Calculated properties

| crystal | system | method | remark | electronic contribution to the reaction energy [eV] | thermodynamic driving force as ΔG of reaction at 200 °C, each gas at 1 bar [eV] | thermodynamic driving force as ΔG of reaction at 300 °C, each gas at 1 bar [eV] | thermodynamic driving force as ΔG of reaction at 400 °C, each gas at 1 bar [eV] |
|---|---|---|---|---|---|---|---|
| reaction Ir(EtCp)(cod)(g) + 81/2 N2O(g) → Ir(s) + 15 CO2(g) + 81/2 N2(g) + 21/2 H2O(g) | cod: 1,5-cyclooctadiene | optB88-vdW//rev-vdW-DF2 | this method missed its lab check, putting depositions too far uphill | -98.56 | -118.27 | -121.99 | -125.78 |
| reaction Ru(acac)2(CO)2(g) → Ru(s) + Hacac(g) + 3 CH2CO(g) + CO(g) | Hacac: acetylacetone (enol), acac: acetylacetonate | r2SCAN+rVV10//rev-vdW-DF2 | this method missed its lab check, putting depositions too far uphill | 5.76 | 2.13 | 1.46 | 0.80 |
| reaction Rh(acac)(cod)(g) + 53/2 O3(g) → Rh(s) + 13 CO2(g) + 7 H2(g) + 53/2 O2(g) + 5/2 H2O(g) | acac: acetylacetonate, cod: 1,5-cyclooctadiene | RPBE//rev-vdW-DF2 | this method missed its lab check, putting depositions too far uphill | -91.20 | -106.41 | -109.40 | -112.34 |
| reaction MoF5(g) + 5/2 chd(g) → Mo(s) + 5/2 C6H6(g) + 5 HF(g) | chd: 1,3-cyclohexadiene | RPBE//rev-vdW-DF2 | this method missed its lab check, putting depositions too far uphill | 0.01 | -2.46 | -2.94 | -3.42 |
| reaction 5 IrSi(s) + Ir(acac)3(g) → 2 Ir3Si(s) + 3 SiO2(s) + 39/4 C(s) + 21/4 CH4(g) | acac: acetylacetonate | rev-vdW-DF2 | this method missed its lab check, putting depositions too far uphill | -15.49 | -17.62 | -17.99 | -18.34 |
| reaction 3 IrF6(g) + 35/4 SiH4(g) → Ir3Si5(s) + 15/4 SiF4(g) + 16 H2(g) + 3 HF(g) | - | optB88-vdW//rev-vdW-DF2 | this method missed its lab check, putting depositions too far uphill | -42.04 | -47.81 | -48.95 | -50.13 |
| reaction WCl5(g) + 3/2 Si3H8(g) → WSi2(s) + 5/2 SiCl2(g) + 6 H2(g) | - | r2SCAN+rVV10//rev-vdW-DF2 | this method missed its lab check, putting depositions too far uphill | -0.66 | -4.20 | -4.86 | -5.52 |
| reaction 1/2 [Cu(iPr-amd)]2(g) + 3 Al(CH3)3(g) + 7/2 H2(g) → CuAl2(s) + Al(iPr-amd)(CH3)2(g) + 7 CH4(g) | iPr-amd: N,N'-diisopropylacetamidinate | rev-vdW-DF2 | this method missed its lab check, putting depositions too far uphill | -7.23 | -6.58 | -6.57 | -6.54 |
| the reaction MoCl5(g) + 13/2 Si2Cl6(g) → MoSi2(s) + 11 SiCl4(g) | - | r2SCAN+rVV10//rev-vdW-DF2 | this method missed its lab check, putting depositions too far uphill | -5.65 | -7.36 | -7.66 | -7.95 |
| reaction Ta(CH3O)5(g) + 2 SiH2Cl2(g) → TaSi2(s) + 5 CO(g) + 15/2 H2(g) + 4 HCl(g) | - | rev-vdW-DF2 | this method missed its lab check, putting depositions too far uphill | 13.14 | 2.97 | 1.26 | -0.47 |
| reaction 1/2 IrSi(s) + Ir(EtCp)(cod)(g) → 1/2 Ir3Si(s) + 39/4 C(s) + 21/4 CH4(g) | cod: 1,5-cyclooctadiene | RPBE//rev-vdW-DF2 | this method missed its lab check, putting depositions too far uphill | -5.26 | -8.31 | -8.88 | -9.42 |
| the reaction NbI5(g) + 9/2 SiH3CH3(g) → NbSi2(s) + 5/2 SiI2(g) + 27/4 H2(g) + 9/2 CH3(g) | - | optB88-vdW//rev-vdW-DF2 | this method missed its lab check, putting depositions too far uphill | 11.45 | 5.45 | 4.37 | 3.28 |
| the reaction Co(tmeda)Cl2(g) + 4 SiH3Cl(g) → CoSi2(s) + tmeda(g) + 2 SiHCl3(g) + 5 H2(g) | tmeda: tetramethylethylenediamine | RPBE//rev-vdW-DF2 | this method missed its lab check, putting depositions too far uphill | -2.31 | -3.86 | -4.13 | -4.41 |
| the reaction Rh(acac)3(g) + Al(CH3CH(CH2)CH3)3(g) → RhAl(s) + 3 CH2CCH2(g) + 6 C2H4(g) + 6 CO(g) + 6 H2(g) | acac: acetylacetonate | RPBE//rev-vdW-DF2 | this method missed its lab check, putting depositions too far uphill | 13.96 | -2.15 | -5.00 | -7.83 |
| reaction 4 RuAl(s) + Ru(acac)2(CO)2(g) → 2 Al2O3(s) + 5 Ru(s) + 17/2 C(s) + 7/2 CH4(g) | acac: acetylacetonate | RPBE//rev-vdW-DF2 | this method missed its lab check, putting depositions too far uphill | -13.99 | -14.53 | -14.59 | -14.63 |
| the reaction NiCp(NO)(g) + 2 Al(CH3)3(g) → NiAl(s) + Al(CH3)2Cp(g) + HCN(g) + CO(g) + 3/2 H2(g) + 2 CH4(g) | - | rev-vdW-DF2 | this method missed its lab check, putting depositions too far uphill | -1.52 | -3.69 | -4.07 | -4.46 |